At the RPBE-D3//r2SCAN+rVV10 level, MoO$_{2}$Cl$_{2}$/Si(111):F, with each top-layer Si bonded to a single F (coverage 0.87 per nm², intact) (remark: not checked against measurements; an idealized termination) shows an energy of adsorption, negative when adsorption is favorable of -0.29 eV.
According to HSE06, interstitial O complexed with a Hf dopant on an Al site (O$_{\mathrm{i}}$–Hf$_{\mathrm{Al}}$) in corundum (aluminum(III) oxide) (in its lowest form at each charge) (remark: not checked against measurements) has a relaxation volume for q = +1, E$_{F}$ at the VBM of 19.3 Å^3, a relaxation volume (charge state +1, electron reservoir at the CBM) of 27.5 Å^3, a slope of defect formation energy vs. (001) biaxial tensile strain, charge state +1, Fermi level at VBM of -450 meV/%, a rate of change of the formation energy with uniaxial-stress tensile strain along [100], q = +1, Fermi energy at the valence band edge, lowest value over orientations of -293 meV/% and a maximum strain derivative of the defect formation energy over orientations, uniaxial tension along [100], charge state +1, Fermi level at the VBM of -41 meV/%.
According to HSE06, a Mg dopant on a Zr site complexed with a C dopant on an O site (MgZr–CO) in monoclinic zirconium(IV) oxide (P2$_{1}$/c, monoclinic) (charge +1, spin 1/2, on the O site with 3 Zr at a mean 2.09 Å, about C1 symmetry, nucleus: Zr with 6 O at 2.02 to 2.33 Å and 1 C at 2.36 Å, 2.36 Å from the atom with the most spin) (remark: this charge is never the stable one; the isotropic part is numerically unsure by about 3 MHz; the isotropic part lacks core polarization) has a zirconium-91 principal hyperfine coupling (smallest in magnitude) of 1.06 MHz, an intermediate-magnitude principal value of the ⁹¹Zr hyperfine tensor of 7.79 MHz and a ⁹¹Zr principal hyperfine coupling constant of largest magnitude of -15.9 MHz.
At the HSE06 level, O_i point defect near the interface of a-HfO$_{2}$ on a-In$_{3}$GaZn$_{2}$O$_{8}$ (5.4 Å into the amorphous In3GaZn2O8 from interface 2, bonded to 2 O at charge +2, bonded to 2 In + 1 Zn at charge -2) (remark: one site in one model; includes a wider rearrangement of the stack; the defect moves or rebonds away from this site; not converged with the cell's size; its depth differs with its charge; this method missed its lab check) shows an effective correlation energy U for defect charge q = 0 of 1.03 eV and an effective correlation energy U for defect charge q = -1 of -0.72 eV.
At the r2SCAN+rVV10//rev-vdW-DF2 level, the reaction Rh(acac)(CO)2* → Rh(CH3C(O)CHC(CH2)O)(CO)2* + H* on Rh(211) precovered with 11.2 H per nm² (1.78 nm² cell, acac: acetylacetonate) (remark: the same calculation in rev-vdW-DF2 missed its lab check on clean surfaces' barriers; the barrier may be too high, as the path starts above the reactants' lowest state; the slab's lower magnetic state isn't used) shows an activation barrier relative to the adsorbed reactant of 0.80 eV, a transition-state energy relative to the gas-phase reactant of -2.95 eV and a transition-state destabilisation relative to the clean surface, both energies referenced to the gas (positive = less stable) of 1.34 eV.
According to r2SCAN-D4//ωB97X-D3(BJ), gas-phase Cr(CO)$_{4}$⁺ production via e⁻ + Cr(CO)$_{4}$(NH$_{3}$) → Cr(CO)$_{4}$⁺ + NH$_{3}$ + 2e⁻ (remark: not checked against measurements; a ground state's spin is unsure) has a 0 K thermochemical limit for the reaction of 9.12 eV.
At the HSE06 level, a C dopant on an O site complexed with a Ba dopant on a Hf site (CO–BaHf) in monoclinic hafnium(IV) oxide (charge +1, spin 1/2, on the O site with 3 Hf at a mean 2.08 Å, about C1 symmetry, nucleus: Hf with 6 O at 2.07 to 2.22 Å and 1 C at 2.37 Å, 2.37 Å from the atom with the most spin) (remark: this charge is never the stable one; the isotropic part lacks core polarization) shows an isotropic hyperfine coupling constant of ¹⁷⁷Hf of -15.2 MHz and a ¹⁷⁷Hf anisotropic hyperfine parameter b (A∥ = a + 2b) of 1.82 MHz.
At the PBEsol on r2SCAN+rVV10 geometries level, a free-standing (101) film of 6 cation layers cut from anatase (I41/amd) TiO2 (2×1 cell, bare, doped with 2 Y for Ti and 1 O vacancy per 39 Å² cell, dopants in the second cation layer) (remark: not checked against measurements) shows a solution energy (taking up bixbyite Y2O3 and giving off rutile TiO2) of 0.843 eV per Y and a vacuum-level step change ΔΔE_vac (doped minus undoped, dopant side minus opposite side) of -0.43 eV.
According to RPBE//r2SCAN+rVV10, the etch step CH2F2(g) → CH2 (on 1 Si) + 2 F (each on 1 Si) (CH2F2 breaking its C-F bond) on bare 4H polytype SiC(11$\bar{2}$0) (1.07 nm² cell) (remark: not checked against measurements) has an E$_{ads}$ before reaction (negative = bound) of 0.04 eV.
At the harmonic transition-state theory on optB88-vdW//rev-vdW-DF2 level, the decomposition of surface-bound CH$_{2}$CHCCH to surface-bound CHCHCCH and hydrogen adatom on Ir(100) (remark: the same calculation in rev-vdW-DF2 missed its lab check on barriers) shows a log10 of the forward rate constant in s⁻¹ at 200 °C of 10.2, a log10 of the forward rate constant in s⁻¹ at 300 °C of 10.7, a log10 of the forward rate constant in s⁻¹ at 400 °C of 11.1, a log10 of the backward rate constant in site⁻¹ s⁻¹ at 300 °C and unit coverages of 7.6 and a log₁₀ of the surface reaction probability per collision from the gas phase at 300 °C of 0.0.
According to r2SCAN+rVV10, a T-phase (P4mm) BaTiO$_{3}$ (001) layer between two grounded Cr (001) contacts (16 cation planes thick, ending in TiO2 below and BaO above, bcc Cr strained to fit the film, abrupt single-domain model, polarized away from the top interface) (remark: not checked against measurements; carriers spilled into the film in r2SCAN+rVV10, so barriers and fields reflect a pinned band edge, not the interface) has a zero-field polarization P$_{z}$ of the local structure in the middle of the film of 36.8 μC/cm2 and an electric displacement field at the center of the film of 37.6 μC/cm2.
At the HSE06 level, interstitial O near the interface of amorphous SiO$_{2}$ on amorphous InGaZnO$_{4}$ (model 2) (4.0 Å into the amorphous InGaZnO4 from interface 2, bonded to 2 In + 1 Zn at charge +2, bonded to 2 In + 1 Zn at charge -2) (remark: one site in one model; the defect moves or rebonds away from this site; its depth differs with its charge; this method missed its lab check) shows an isotropic 17O hyperfine splitting constant of the atom bearing the most spin density, in the -1 charge state of -81.1 MHz.
According to rev-vdW-DF2, the band of the Si-O stretch of O bonded to Hf and Si (mixed with the Hf-O stretch of O bonded to Hf and Si; one mode per cell) at the reacting site after the step O-HfBr3* + H → O-HfBr2* + HBr (earlier: HfBr4 binds at O-H and loses Br as HBr) on SiO$_{2}$(101) (α-cristobalite, 4.9 single silanols/nm²) (1.6 nm² cell) (remark: such values missed their lab check in r2SCAN+rVV10; the product may have lower forms) has an ω$_{harm}$ of 999 cm-1.
At the r2SCAN level, an O atom (bonded to 3 In and 1 Ga; 3.59 Å from the defect) at interstitial H (charge -1; as H on metal; nearest metals In at 1.8 Å, Ga at 2.4 Å, Ga at 2.9 Å, In at 2.9 Å and Zn at 3.0 Å) in amorphous In-Ga-Zn oxide (In:Ga:Zn = 3:2:1) (remark: such values missed their lab check; a learned potential made the glass; usually not the lowest form at this charge) shows a ¹⁷O quadrupolar coupling constant C_Q of 2.62 MHz and a quadrupolar asymmetry parameter η$_{Q}$ of 0.56.
According to PBEsol ΔSCF on r2SCAN+rVV10 geometries, an F atom (in F3W; bonded to W) of the adsorbed product of the step WF4* → WF3* + F* (earlier: WF6 dissociates at its bond to F, then the fragment gives F to the face) on uncovered (110) face of tungsten (coverage 0.88 per nm²) (remark: not checked against measurements; the product may have lower forms) has a F 1s binding energy shift relative to F bonded to W in gas-phase WF$_{6}$ (work function of the adsorbate-free surface added) of -4.90 eV.
At the r2SCAN+rVV10 level, ZB GaN containing 16.7% beryllium and 16.7% germanium (cation basis) (stress-free, one quasi-random Ga32Be8Ge8N48 cell) shows a Ga effective coordination number of 4.0, an average bond length of Ga of 1.936 Å, a Ge effective coordination number of 4.0, an average bond length of Ge of 1.870 Å, a Be effective coordination number of 3.9 and an average bond length of Be of 1.798 Å.